## silver cadmium aluminum sulfide AgCd$_{2}$AlS$_{4}$ [I$\bar{4}$2m]
G0W0 from r2SCAN (with r2SCAN's spin-orbit coupling added) results
calculated energy of the minimum direct gap above E$_{g}$ in G₀W₀ with SO coupling: 0.03 eV

## bismuth iridium sulfide BiIrS [P2$_{1}$3]
G0W0 from r2SCAN (with r2SCAN's spin-orbit coupling added) results
calculated energy of the minimum direct gap above E$_{g}$ in G₀W₀ with SO coupling: 0.29 eV

## HgBe4Te5 [I-4]
G0W0 from r2SCAN (with r2SCAN's spin-orbit coupling added) results
calculated energy of the minimum direct gap above E$_{g}$ in G₀W₀ with SO coupling: 0.61 eV

## mercury beryllium telluride HgBe$_{3}$Te$_{4}$ [Pmn2$_{1}$]
G0W0 from r2SCAN (with r2SCAN's spin-orbit coupling added) results
calculated energy of the minimum direct gap above E$_{g}$ in G₀W₀ with SO coupling: 0.35 eV

## calcite-type InBO$_{3}$
G0W0 from r2SCAN (with r2SCAN's spin-orbit coupling added) results
calculated energy of the minimum direct gap above E$_{g}$ in G₀W₀ with SO coupling: 0.48 eV

## behierite (TaBO$_{4}$)
G0W0 from r2SCAN (with r2SCAN's spin-orbit coupling added) results
calculated energy of the minimum direct gap above E$_{g}$ in G₀W₀ with SO coupling: 0.04 eV

## BiScO4 [P2/c]
G0W0 from r2SCAN (with r2SCAN's spin-orbit coupling added) results
calculated energy of the minimum direct gap above E$_{g}$ in G₀W₀ with SO coupling: 0.05 eV

## S [P3$_{2}$21]
G0W0 from r2SCAN results
calculated energy of the minimum direct gap above E$_{g}$ in G₀W₀ with SO coupling: 0.17 eV

## indium aluminum oxide InAlO$_{3}$ [R3c]
G0W0 from r2SCAN (with r2SCAN's spin-orbit coupling added) results
calculated energy of the minimum direct gap above E$_{g}$ in G₀W₀ with SO coupling: 0.00 eV

## hafnium tin oxide HfSnO$_{4}$ [P2/c]
G0W0 from r2SCAN (with r2SCAN's spin-orbit coupling added) results
calculated energy of the minimum direct gap above E$_{g}$ in G₀W₀ with SO coupling: 0.06 eV

## Ag3NbTe4 [P-43m]
G0W0 from r2SCAN (with r2SCAN's spin-orbit coupling added) results
calculated energy of the minimum direct gap above E$_{g}$ in G₀W₀ with SO coupling: 0.45 eV